Simulation summary

Crystal, Space group, Case, Functional, Remark, Result
rhombohedral LaRu12B6, "R-3m, #166", -, DFT-PBEsol, -, volume 12.3 Å³/atom
orthorhombic ordered IrRh2Al1.5Ga1.5, "Pmmm, #47", +0.8% strain applied along the [100] axis, DFT-PBEsol, -, volume 13.4 Å³/atom
tetragonal BaAuZn2Ge, "I4mm, #107", -, DFT-PBEsol, -, elastic constant C33 102.2 GPa; elastic constant C44 38.46 GPa; Poisson's ratio (Hill average) 0.301; longitudinal speed of sound in a polycrystal 3.639 km/s; transverse speed of sound in a polycrystal 1.942 km/s; elastic Debye temperature 233.1 K
hexagonal SrAu2, "P6/mmm, #191", -, DFT-HSE06, -, calculated band gap 0.00 eV
tetragonal Ni2FeCo, "I-4m2, #119", -, DFT-HSE06, doubtful: it includes the strain energy of another functional's geometry, formation energy -0.10 eV/atom
monoclinic Hf2TaS5Te, "Cm, #8", -, rev-vdW-DF2, -, volume 22.5 Å³/atom
trigonal NbCrMo2C2N2, "P-3m1, #164", +1.5% strain applied along the [11-20] axis, DFT-r2SCAN, -, mean transverse strain -0.341 %
monoclinic VCdI4, "C2/m, #12", -, HSE06+D3(BJ), -, largest spin moment on one atom 2.677 μB
MgHgSn2O6, R3, -, DFT-HSE06, -, volume 12.3 Å³/atom
monoclinic VMo2, "P2_1/m, #11", -, DFT-PBEsol, -, density of states within about 0.2 eV of the Fermi level 0.610 states/eV per atom; energy relative to the I4/mmm structure 35.39 meV/atom
trigonal In3N2Sb, "P31m, #157", -, DFT-r2SCAN, -, density of states within about 0.4 eV of the Fermi level 0.199 states/eV per atom
rhombohedral Cr2ZnC, "R-3m, #166", -, PBEsol+DMFT, -, largest lasting moment of a d shell in the paramagnet 0.432 μB; largest instantaneous moment of a d shell 1.976 μB; mass enhancement of the quasiparticles 1.410
tetragonal As2OS2, "P4/nmm, #129", -, rVV10, -, formation energy -0.42 eV/atom
rhombohedral Mn12Si5, "R32, #155", -, PET-OMat-S (machine-learned potential), -, elastic constant C44 72.84 GPa; Poisson's ratio (Hill average) 0.309; longitudinal speed of sound in a polycrystal 6.173 km/s; transverse speed of sound in a polycrystal 3.247 km/s; elastic Debye temperature 476.8 K
Ti5N4, I4/m, -, MACE-MPA-0 (machine-learned potential), -, volume 10.7 Å³/atom
monoclinic SnMoSe4, "Cm, #8", -, r2SCAN+rVV10, -, lattice constant a 12.31 Å; lattice constant b 3.519 Å; lattice constant c 6.573 Å; density 6.283 g/cm³; mean distance to the nearest neighbour 2.574 Å; β of the conventional cell 100.0 °